DFT results

| crystal | space group | system | functional | remark | result |
|---|---|---|---|---|---|
| Al$_2$Cu | I4/mcm | Hf randomly substituted for Al, defect-to-lattice-site ratio 11.9:100, corresponding to 18% of the aluminum positions | PBEsol | - | shortest distance from Hf to the nearest Hf 2.82 Å; shortest distance from Hf to the nearest Cu 2.57 Å; shortest distance from Hf to the nearest Al 2.72 Å; shortest distance from Cu to the nearest Cu 2.37 Å; shortest distance from Cu to the nearest Al 2.35 Å; shortest distance from Al to the nearest Al 2.60 Å |
| additional nickel atom in the amorphous ZnSnO$_3$ matrix | - | q = +2 e, Fermi level in mid-gap, arithmetic mean over the global-minimum sites of the cells | DD-PBE0 on r2SCAN geometries | not checked against measurements; a learned potential made the glass | solution energy (against a free Ni atom) -6.02 eV |
| (100) surface of β-ZrF$_4$ | - | ligand transfer F* + B(CH3)3 → CH3* + BF(CH3)2, which hands CH3 to a top Zr atom (originally bonded to 6 F), 1.54 nm² surface cell | transition-state theory on HSE06-D3(BJ)//r2SCAN+rVV10 | r2SCAN+rVV10 missed its lab check on barriers; a lower path may exist; the products lie above the transition state | log10 of the rate of crossing the barrier in s⁻¹ (from the gas at 1 Torr, per free site, 150 °C) -4.1; log10 of the rate of crossing the barrier in s⁻¹ (from the gas at 1 Torr, per free site, 250 °C) -3.5; log10 of the rate of crossing the barrier in s⁻¹ (from the gas at 1 Torr, per free site, 350 °C) -3.0; log10 of the rate constant of crossing the barrier in s⁻¹ (from the adsorbed state, 150 °C) 4.5; log10 of the rate constant of crossing the barrier in s⁻¹ (from the adsorbed state, 250 °C) 5.6; log10 of the rate constant of crossing the barrier in s⁻¹ (from the adsorbed state, 350 °C) 6.4 |
| gas-phase reaction La(Me-amd)3 + H2O → La(OH)(Me-amd)2 + HMe-amd | - | Me-amd: N,N'-dimethylacetamidinato | PBE0-D3(BJ) | not checked against measurements | reaction entropy at 298 K and 1 bar 35 J/(mol K) |
| (101)-oriented alpha-cristobalite SiO$_2$ with 4.9 Q3 Si-OH surface sites per nm² | - | band of the Si-O stretch of O bonded to Hf and Si (mixed with the Hf-O stretch of O bonded to Hf and Si; one mode per cell) at the reacting site after the step O-HfCl3* + H2 → O-HfHCl2* + HCl (earlier: HfCl4 binds at O-H and loses Cl as HCl), cell area 1.6 nm² | rev-vdW-DF2 | such values missed their lab check in r2SCAN+rVV10; the product may have lower forms | harmonic wavenumber 997 cm-1 |
| AlAs | F-43m | under uniaxial compression along [110], all other stress components relaxed | PBEsol | past the first instability in r2SCAN | true compressive stress (at 14% compressive strain) 19.8 GPa; true compressive stress (at 16% compressive strain) 21.3 GPa; true compressive stress (at 18% compressive strain) 20.9 GPa |
| AlP | F-43m | tensile axis ∥ [100], all other σ$_{ij}$ = 0 | r²SCAN | past the first instability in r2SCAN | stiffness of the softest long-wavelength acoustic wave (at 32.5% tensile strain) 1.1 GPa |
| GaSb | F-43m | P_Sb at the Sb core of the 30° Shockley partial dislocation, Burgers vector 1/6⟨112⟩, line along ⟨110⟩, glide plane (111), core structure: glide set, with its core atoms paired along the line, one defect per 17.3 Å of line | HSE06 on r2SCAN geometries | not checked against measurements; an electronic state is unsure | most stable charge state (at the core, Fermi level at mid-gap) 0.00 e; most stable charge state (in the bulk, Fermi level at mid-gap) 0.00 e |
| perovskite SrHfO3 | - | (111) film at 0% biaxial strain, space group Pnma, pseudocubic axes a ≤ b ≤ c | LDA | the same calculation in r2SCAN+rVV10 missed its lab check; r2SCAN+rVV10 missed a lab check of how strain shifts anatase's soft mode | soft-mode frequency along b 140 cm-1; soft-mode frequency along c 140 cm-1; soft-mode share of the ionic permittivity along b 0.13; soft-mode share of the ionic permittivity along c 0.13 |
| AlHCl$_2$ on Al/Cu-terminated η2-CuAl(001) (axis setting b < c < a) | - | - | RPBE//rev-vdW-DF2 | the same calculation in rev-vdW-DF2 missed its lab check | adsorption energy (negative if bound) -1.30 eV; formation energy (against Al(s), HCl(g) and H2(g)) -2.93 eV |
| HfZrO4 | Pc | Ga on Hf's site next to N on O's site, polar orthorhombic phase, Hf and Zr in alternate (001) planes, charge -1, spin 1/2, on the O site with 2 Hf and 1 Zr at a mean 2.11 Å, about C1 symmetry, nucleus: O with 2 Zr at 2.05 to 2.15 Å and 1 Hf at 2.13 Å, 2.86 Å from the atom with the most spin | r2SCAN on HSE06 geometries | this charge is never the stable one | quadrupole coupling eQVzz/h of ¹⁷O 1.71 MHz; net spin on the atom (in its Voronoi cell) 0.021 electrons |
| hexagonal La2O3 | P-3m1 | vanadium (V, which isn't a vacancy) on La's site, charge +1, spin 1/2, about Cs symmetry, nucleus: La with 7 O at 2.36 to 2.64 Å, 4.0 Å from the atom with the most spin, mean of 2 alike | HSE06 | hardly checked against measurements for such a metal; the isotropic part lacks core polarization | isotropic ¹³⁹La hyperfine coupling a -1.29 MHz; axial ¹³⁹La hyperfine coupling b (A∥ = a + 2b) -0.38 MHz |
| reaction CuI(g) → Cu(s) + 1/2 I2(g) | - | - | ωB97M-V with measured sublimation enthalpies | this method missed its lab check | reaction enthalpy at 298 K -1.33 eV |
| W | Im-3m | Ir$_\text{W}$ | PBEsol on r2SCAN geometries | not checked against measurements | solution energy (against bulk Ir) 0.80 eV |
| H$_2$* → 2 H* on the (110) facet of CoAl, Al/Co-terminated and precovered with 7.7 CH$_3$ per nm² | - | surface cell area 0.91 nm² | harmonic transition-state theory on r2SCAN+rVV10//rev-vdW-DF2 | the same calculation in rev-vdW-DF2 missed its lab check on clean surfaces' barriers; the slab's lower magnetic state isn't used | log10 of the backward rate constant in s⁻¹ (300 °C, per site at unit coverages) -6.3; log10 of the reaction probability per collision from the gas (300 °C, if the layer doesn't block it) -11.2 |
| amorphous Si-O-C network in which 9% of the atoms are C and none are H (model stoichiometry Si$_{42}$C$_{10}$O$_{64}$) | - | reaction Si-O + H2S → Si-SH + H-O of one molecule with one Si-O bond, at the bond with the lowest-energy activated complex found | r2SCAN+rVV10 | barely checked against measurements; the glass is a bond-switching model; probably about 0.2 eV too low, to judge by coupled cluster on molecules | activation barrier (from the molecule's lowest state beside the bond) 0.94 eV |
| 4H-SiC | - | Al$_\text{Si}$, at a hexagonal (h) Si lattice site, total spin moment 1 μB in the 0 charge state and 0 μB in the -1 charge state | HSE06 | such values missed their lab check | effective phonon energy (charge 0, along the 0/-1 configuration coordinate) 42 meV |
| aqueous cleavage of the Si-O bond of Si-OH at a corner of the cage Si4O6, whose other corners bear H (a cluster model of SiO2) by water (helped by H3PO4) | - | 1 M etchant, 3 more waters treated explicitly, associative channel | B3LYP-D4/C-PCM | this method missed its lab check; a structure keeps a stray imaginary mode | Gibbs energy rise at 25 °C (between the two points that set ωB97M-V's barrier) 39.2 kJ/mol |
| In-Zn-O in the amorphous phase (In:Zn at. ratio 5:1) | - | O atom (of a hydroxyl; neighbours In at 2.17 Å (which has 6 O), In at 2.25 Å (6 O), In at 2.25 Å (5 O); H at 0.987 Å; 0.99 Å from the defect) at interstitial H (charge +1; as a hydroxyl; nearest metals In at 2.6 Å, In at 2.7 Å, In at 2.7 Å, In at 2.8 Å and In at 2.8 Å), spectrum broadened by 1 eV, photon energies calibrated using the experimental ZnO peak | r2SCAN with a full core hole | such values missed their lab check; a learned potential made the glass | onset of the O K-edge absorption (where the cross-section reaches 0.25 Mb) 533.73 eV; centroid of the O K-edge absorption (over 528 to 548 eV) 539.23 eV; peak energy of the O K-edge absorption (1st of 2 peaks) 537.2 eV; peak energy of the O K-edge absorption (2nd of 2 peaks) 538.7 eV |
| β-Ga2O3 | C2/m | Fe on Ga's site next to Zr on Ga's site, charge +1, spin 5/2, on the Ga site with 6 O at a mean 2.00 Å and the Ga site with 6 O at a mean 2.00 Å, about C1 symmetry, nucleus: Zr with 6 O at 2.01 to 2.17 Å, part of the defect, 3.13 Å from the atom with the most spin | HSE06 | not checked against measurements | quadrupole coupling eQVzz/h of ⁹¹Zr -31.2 MHz; field-gradient asymmetry η 0.49 |
| Hf$_{0.75}$Zr$_{0.25}$O$_2$ (polar orthorhombic Pca2₁) doped with Ca on 6.25% of the cation sublattice and charge-balanced by vacancies on 3.12% of O sites | - | zero stress, single Hf$_{23}$Zr$_7$Ca$_2$O$_{62}$ SQS, single domain, axis 1 ∥ long axis, axis 3 ∥ P (fluorite reference) | PBEsol | not checked against measurements | elastic constant C11 351 GPa; elastic constant C22 360 GPa; elastic constant C33 364 GPa; elastic constant C23 125 GPa; elastic constant C13 116 GPa; elastic constant C12 143 GPa |
| the reaction OOH* → O2* + H* on Pt(111) | - | - | harmonic transition-state theory on optB88-vdW//rev-vdW-DF2 | the same calculation in rev-vdW-DF2 missed its lab check on barriers | log10 of the forward rate constant in s⁻¹ (200 °C) 8.0; log10 of the forward rate constant in s⁻¹ (300 °C) 8.7; log10 of the forward rate constant in s⁻¹ (400 °C) 9.3; log10 of the backward rate constant in s⁻¹ (300 °C, per site at unit coverages) 8.7 |
| the gas-phase protolysis HfH2Cl2 + H2 → HfH3Cl + HCl | - | - | PW6B95-D3(BJ)//ωB97X-D3(BJ) | the same calculation in ωB97M-V missed its lab check on transition metals' reaction enthalpies | reaction enthalpy at 298 K 210.3 kJ/mol |
| c-BN | - | Fe$_\text{B}$, defect conc. 1E20/cm3, q = -1, 4 unpaired e⁻, excl. free-carrier scattering | r2SCAN + T-matrix and Boltzmann transport | this method missed its lab check on dopants that give free carriers; the defect's scattering is probably a little low; leaves out scattering by the defect's spin or reorientation | lattice thermal conductivity at 300 K (with only the defect's force-constant change) 404 W/(m K) |